1. MgYNiCu in F-43m: SevenNet-l3i5 (machine-learned potential) mean atomic volume 17.5 Å3/atom